Formula, System, Functional, Remark, Result
"BH₃ adsorbed on silanol-terminated α-quartz SiO₂(0001), 9.7 geminal Si–OH nm⁻²", "coverage 0.70 per nm², intact", ωB97M-V//r²SCAN+rVV10, the same calculation in r2SCAN+rVV10 missed its lab check, adsorption energy (against half a free B2H6 molecule) 0.15 eV
"HNMe2 adsorbed on fluorinated wurtzite ZnO(10-10), with 11.9 F per nm²", "coverage 0.75 per nm², intact", r²SCAN+rVV10, "not checked against measurements; the surface is metastable, as it has a lower form; a bond of the surface opens", adsorption energy (negative if bound) -1.55 eV